Calculations on a C atom (in C3H7Cl2Si; bonded to 2 H, C and Si) of the adsorbed product of the step O-H* + Si(nPr)Cl3 → O-Si(nPr)Cl2* + HCl on (101) face of alpha-cristobalite SiO2 carrying 4.9 hydroxyls per square nanometre as single silanols (0.61 nm⁻² coverage) with r²SCAN ΔSCF on r²SCAN+rVV10 geometries (remark: not checked against measurements; the product may have lower forms) yield a core-level C 1s binding-energy shift (relative to C bonded to 2 H, C and Si in gaseous Si(nPr)Cl3) of -0.43 eV, an initial-state part of the C 1s shift (relative to C bonded to 2 H, C and Si in gaseous Si(nPr)Cl3) of 0.12 eV and a final-state (screening) part of the C 1s shift (relative to C bonded to 2 H, C and Si in gaseous Si(nPr)Cl3) of -0.55 eV.